Formula, Space group, Theory, Remark, Energy of formation [eV per atom]
Hf2Ta2Te3SSe4, "Cm, no. 8", PET-MAD-S 1.6 (machine-learned potential), doubtful: it includes the strain energy of another functional's geometry, -1.03